Calculated properties

| crystal | symmetry | case | method | remark | result |
|---|---|---|---|---|---|
| alpha-Al2O3 | R-3c | C on O's site next to Zr on Al's site, charge 0, spin 1/2, about C1 symmetry, nucleus: O with 4 Al at 1.85 to 2.01 Å, 2.66 Å from the atom with the most spin | HSE06 | - | isotropic ¹⁷O hyperfine coupling a -14.8 MHz; axial ¹⁷O hyperfine coupling b (A∥ = a + 2b) -5.58 MHz; quadrupole coupling eQVzz/h of ¹⁷O 2.75 MHz; field-gradient asymmetry η 0.44; net spin on the atom (in its Voronoi cell) 0.033 electrons; net s spin on the atom (in its PAW sphere) 0.002 electrons |
| monoclinic ZrO2 | P21/c | F on O's site next to Y on Zr's site, charge -1, spin 1/2, on the O site with 3 Zr at a mean 2.09 Å, about C1 symmetry, nucleus: Zr with 6 O at 2.09 to 2.30 Å and 1 F at 2.18 Å, with the most spin | PBEsol on HSE06 geometries | - | net spin on the atom (in its Voronoi cell) 0.245 electrons |
| single aluminum adatom at the B-type step edge, with its triangular microfacet, on palladium (111) | - | - | transition-state theory on RPBE with PBEsol's prefactor | the same calculation in r2SCAN+rVV10 missed its lab check on barriers; the adatom is metastable, as it's lower once it enters or rearranges the surface; the slab's magnetism may be an artefact; the prefactor is assumed, and may be tenfold off; only a scale, as the barrier is under 3 kT | rate per path of descending the step by exchange (25 °C) 2.8e+11 s⁻¹; rate per path of descending the step by exchange (100 °C) 4.8e+11 s⁻¹; rate per path of descending the step by exchange (250 °C) 8.9e+11 s⁻¹; rate per path of descending the step by exchange (400 °C) 1.3e+12 s⁻¹ |
| amorphous 3:1:1 indium-gallium-zinc oxide | - | In atom (with a share of the trapped electrons; neighbours O at 2.06, 2.14 and 2.15 Å; nearest metal In at 2.80 Å; 5.17 Å from the defect) at interstitial H (charge -1; as a hydroxyl; nearest metals Zn at 2.3 Å, In at 2.4 Å, In at 2.5 Å, In at 3.0 Å and In at 3.2 Å) | r²SCAN | such values missed their lab check, which had only other elements; a learned potential made the glass; it may ionize in a larger cell; metals trap two of the electrons, and in HSE06 such forms are almost never as stable as charge +1; the sign means little, as η is near 1 | quadrupole coupling C_Q of ¹¹⁵In -285 MHz; field-gradient asymmetry η 0.99 |
| aqueous conversion of [Pd(C2H7NO)2]²⁺ (square planar, singlet, ligand bound by 2 alcohol OH and 2 amine N, protonated at coordinated alcohol O ×2) to [Pd(C2H7NO)2(H2O)2]²⁺ (square planar, singlet, ligand bound by 2 amine N, protonated at alcohol O ×2) | - | balanced by liquid water; ligand, in any protonation state: ethanolamine | ωB97M-V/SMD//B3LYP-D4 with 12 explicit outer waters and a learned potential's vibrations | not checked against measurements; unsure by about 10 kJ/mol | standard Gibbs energy change at 25 °C 0.0 kJ/mol |
| Ge dangling bond (backed by two Si and one Ge) with N in place of the Ge near the interface of SiO2 on relaxed Si0.25Ge0.75(001) | - | within Si0.25Ge0.75, 0.9 Å from interface no. 1 | HSE06 | one site in one model; this method missed its lab check | isotropic Ge-73 hyperfine coupling of the atom with the most spin (charge state -1) -249.2 MHz |
| gaseous GeMe2(CF3) | - | name: dimethyl(trifluoromethyl)germanium | binary-encounter-Bethe (BEB) theory on G0W0 levels//ωB97X-D3(BJ) | not checked against measurements | electron-impact ionization rate coefficient (Maxwellian electrons, kT = 2 eV) 3e-16 m³/s; electron-impact ionization rate coefficient (Maxwellian electrons, kT = 3 eV) 2.3e-15 m³/s; electron-impact ionization rate coefficient (Maxwellian electrons, kT = 5 eV) 1.6e-14 m³/s; electron-impact ionization rate coefficient (Maxwellian electrons, kT = 10 eV) 8.7e-14 m³/s |
| amorphous SiO2 with 4.1 OH/nm² | - | band of the symmetric Si-Cl stretch of Cl bonded to Si (one mode per cell) at the reacting site after the step O-H* + SiHCl3 → O-SiHCl2* + HCl, supercell cross-section 1.5 nm² | r2SCAN+rVV10 | one small patch, and a learned potential made the glass; the product may have lower forms | mean length of the stretching bonds 2.050 Å; Cartesian force constant between the bond's two atoms (along the bond) 14.4 eV/Å² |
| ordered ZnSe0.25S0.75 | P-43m, No. 215 | I-for-S substitution, ordered alloy, at the chemical-potential limit that minimizes the defect formation energy, μ_I = -1.06 eV and μ_S = -1.97 eV referenced to the elements | r2SCAN with HSE06 band edges | not converged with the cell's size; not checked against measurements | formation energy with Fermi level at valence band top (charge +1) -1.15 eV; formation energy with Fermi level at valence band top (charge -1) 5.57 eV; formation energy with Fermi level in mid gap 0.37 eV |
| 2H-tungsten(IV) selenide | - | defect pair of a N-for-Se substitution and a N-for-Se substitution, 2H polytype, at the measured lattice, charge 0, Cs symmetry, local vibrational mode: the 8th highest of 8, mostly of atoms other than the defect's N and N, in a phonon gap | r²SCAN | - | share of the mode's kinetic energy (on a nearby Se, the 2nd highest in share of 3 such) 0.03; share of the mode's kinetic energy (on a nearby Se, the 3rd highest in share of 3 such) 0.03 |
| hexagonal gallium(III) nitride | - | defect pair of an As-for-N substitution and a Cd-for-Ga substitution, charge-state-specific ground-state geometry | DD-r2SCAN | not checked against measurements | lowest principal value of the elastic dipole (positive if it expands the crystal) (charge +1, Fermi level at the valence band top) 16.1 eV; middle principal value of the elastic dipole (positive if it expands the crystal) (charge +1, Fermi level at the valence band top) 36.7 eV; highest principal value of the elastic dipole (positive if it expands the crystal) (charge +1, Fermi level at the valence band top) 38.1 eV |
| zincblende zinc telluride | - | Ga-for-Zn substitution, N_defect = 1e20 cm^-3, charge state +1, free-carrier scattering omitted | HSE06 (partly with r2SCAN force constants) + T-matrix and Boltzmann transport | the same calculation in r2SCAN missed its lab check on dopants that give free carriers; the defect's scattering is probably a little low | lattice thermal conductivity at 200 K 26.6 W/(m K); lattice thermal conductivity at 400 K 12.0 W/(m K); lattice thermal conductivity at 600 K 7.23 W/(m K) |
| reaction Ir(EtCp)(cod)* → Ir(cyclo[C(CHCH3)CHCHCHCH])(cod)* + H* on Ir(111) precovered with 3.7 CO per nm² | - | 1.61 nm² cell, cod: 1,5-cyclooctadiene | harmonic transition-state theory on rev-vdW-DF2 | this method missed its lab check on clean surfaces' barriers; any barrier to entering the layer is left out; may be too fast, as any rise to the separated fragments isn't counted | log10 of the reaction probability per collision from the gas (300 °C, if the layer doesn't block it) 0.0 |
| Cu(111) (clean surface) | - | O atom (bonded to C and Sn) of intact adsorbed Sn(OMe)4, surface coverage 1.14 nm⁻² | r2SCAN on r2SCAN+rVV10 geometries | partly dissociated, with a bond stretched by over 18% | Bader charge of O (ground state) -1.17 e |
| indium zinc oxide (amorphous, 5 In per 1 Zn) | - | O atom (bonded to 4 In at 2.05 to 2.28 Å), quenched sample no. 6, free of defects | HSE06 on r2SCAN geometries | such values missed their lab check; a learned potential made the glass | quadrupole coupling C_Q of ¹⁷O 2.14 MHz |
| ordered Hf0.5Zr0.5O2 | Pc, No. 7 | S-for-O substitution, polar orthorhombic phase, Hf and Zr in alternate (001) planes, charge +1, spin 1/2, on the O site with 2 Hf and 1 Zr at a mean 2.11 Å, about C1 symmetry, nucleus: O with 2 Hf at 2.07 to 2.20 Å and 1 Zr at 2.17 Å, 2.6 Å from the atom with the most spin | PBEsol on HSE06 geometries | this charge is never the stable one; the sign means little, as η is near 1 | quadrupole coupling eQVzz/h of ¹⁷O -1.05 MHz |